K2HgTe2 (Ibam, #72) / DFT (r2SCAN) / magnetic moment: 0.00 μB per atom
Hf3Ni3Sb4 (Amm2) / r²SCAN+rVV10 / magnetic moment: 0.00 μB per atom
wurtzite MgO / DFT (r2SCAN) / magnetic moment: 0.00 μB per atom
AgAuI4 (P21/c, #14) / HSE06+D3 / magnetic moment: 0.00 μB per atom
VSiO3 (R-3) / r²SCAN+U / magnetic moment: 0.00 μB per atom
TlPt2S3 (R-3m) / r²SCAN+rVV10 / magnetic moment: 0.00 μB per atom
BeBO2Br (P21, #4) / r²SCAN+rVV10 / magnetic moment: 0.00 μB per atom
AlCl2F (Immm) / r²SCAN+rVV10 / magnetic moment: 0.00 μB per atom
Pd3TeO6 (P-3m1, #164) / HSE06+D3 / magnetic moment: 0.00 μB per atom
Li2CuGeO4 (I-42m) / DFT (r2SCAN) (remark: the magnetic order is undecided) / magnetic moment: 0.12 μB per atom
AgCuVF8 (P-1) / r²SCAN+U / magnetic moment: 0.00 μB per atom
GdAuAl3 (P4/nmm) / DFT (r2SCAN) (remark: the magnetic order is undecided) / magnetic moment: 1.44 μB per atom